Simulation summary

r²SCAN gives neutral Ca_i in Ca2ZnSn intermetallic (space group #123) (32-atom host supercell, chemical potentials taken from the elemental phases) a defect formation energy of 1.02 eV.
PET-MAD-S 1.6 (machine-learned potential) predicts that Sr9LaPd4In2 intermetallic (space group #1) (middle impurity pair) has an interaction energy of the pair (negative for attraction) of 0.010 eV.
r²SCAN gives Hg_In in Li2AgInCl6 (lithium silver indium chloride) (space group #146) (1 in every 4 substituted) a lattice constant a of 6.498 Å, a lattice constant c of 17.91 Å, a mean distance from the doped site to its 6 nearest neighbours of 2.672 Å and a change in volume per atom of 0.228 %.
MACE-MPA-0 (machine-learned potential) gives C substituting for O (site 4 of 4) in Al2SiO5 (space group Pnnm) (1 in 20) a substitution energy of 7.87 eV.
HSE06 predicts that the (100) surface of Np (space group P4/nmm) (4.6 Å film) has a work function of 3.54 eV.
r2SCAN+SOC gives the (110) facet of W2PtPd3 intermetallic (space group #25) (thickness t = 6.8 Å) a density of states within about 0.2 eV of the Fermi level of 0.727 states/eV per atom.
r²SCAN gives K_Sr in perovskite strontium hafnium sulfide (space group #62) (1 in every 8 substituted) a calculated widest gap near the Fermi level of 1.829 eV and a calculated gap between filled and empty levels of 0.000 eV.
HSE06 predicts that the (11-20) facet of Mg2SeTe (space group #166) (thickness t = 6.0 Å) has an electron affinity of 4.29 eV.